Calculated properties

PbCo2Fe (Fm-3m, no. 225) | r2SCAN | density ρ: 11.29 g/cm^3 | average nearest-neighbor distance: 2.631 Å | unit-cell parameter a: 6.075 Å | average nearest-neighbor distance at the 8-coordinate Pb site: 2.631 Å
Sn2InNi3 (Cmmm, no. 65) | rMS-RPBEl | computed band gap: 0.00 eV
MgZnPb2As4 (I-4) | PBEsol | ΔHf: -0.04 eV per atom
ThTlInF6 (P-6), +1.5% biaxial strain in the (0001) plane | PBEsol | computed band gap: 2.54 eV